| formula | space group | system | theory | avg. NN distance rNN [angstrom] | Cd-site bond length averaged over the 4 nearest neighbours [angstrom] |
|---|---|---|---|---|---|
| Mg3Cd4O7 | R3m | on the lattice of Mg3Zn4O7 | DFT (PBE) | 1.967 | 2.077 |